## Sc₂YAs₃ (P4/mmm)
r²SCAN results
density of states within about 0.4 eV of the Fermi energy: 0.097 states/eV per atom

## ScInN₂ (I4̄2d)
PET-OMAD-S (machine-learned potential) results
remark: without LO-TO splitting
highest Γ-point phonon frequency: 599 1/cm

## TiZrSr₂O₆ (P4/mmm)
GGA-PBE results
theoretical density: 5.099 g/cm^3
average distance from each atom to its closest neighbor: 2.164 angstrom
unit-cell parameter a: 5.721 angstrom
c-axis length: 4.082 angstrom
average distance from the Sr site to its 12 nearest neighbors: 2.870 angstrom

## Ta₃NbO₈ (Immm)
GGA-PBEsol results
E_f: -2.7 eV/atom

## Lu2GaAlO6 (R3)
MACE-MPA-0 (machine-learned potential) results
mean atomic volume: 11 Å³/atom

## Zn₄MgO₅ (I4̄m2)
rigid-ion Morse (force field) results
frequency of the lowest Γ-point optical mode (negative values denote imaginary frequencies): 92.75 1/cm

## SnTiSr₂O₆ (P4/m), -2.25% biaxial strain in (110), no Poisson relaxation
GGA-PBE results
conduction-band effective mass: 0.49 mₑ

## Ag₃Br₂I (P6̄m2)
GGA-PBEsol results
mean atomic volume: 25 Å³/atom

## Ga2Te3 (R-3m)
rSCAN results
density of states within about 0.2 eV of the Fermi energy: 0.278 states/eV per atom

## InAlO3 (R3c), +4.5% biaxial strain in the (11-20) plane
PET-MAD-S 1.6+D3(BJ) (machine-learned potential) results
ΔE vs. the undeformed cell: 40.63 meV atom⁻¹
mean biaxial stress (tension positive): 13.22 GPa

## AlGaBN₃ (P6₃mc)
DFT-LDA results
remark: doubtful: it includes the strain energy of another functional's geometry
E_f: -0.2 eV/atom

## Na₆SbBi (P6̄m2), -1% uniaxial strain parallel to [0001]
DFT-LDA results
ΔE vs. the undeformed cell: 0.465 meV atom⁻¹
axial stress under uniaxial loading (tensile positive): -0.534 GPa